Calculated properties

F3Ga, thin film exposing the (10-10) face, about 7 Å thick, with Cl for the outermost F
functional: DFT (LDA)
ionisation energy: 8.6 eV

rhombohedral Cl4CuLi3(11-20) in R3m, #160, 9.5 Å film
functional: HLE16
ionisation energy: 7.0 eV